Calculated properties

Within DFT-LDA, TiV2SiC4 (P3m1) (remark: doubtful: it includes the strain energy of another functional's geometry) is found to have a heat of formation of 0.06 eV per atom. GeTiO₄ (#9) was studied in WC (remark: doubtful: it includes the strain energy of another functional's geometry), where its heat of formation equals -2.29 eV per atom.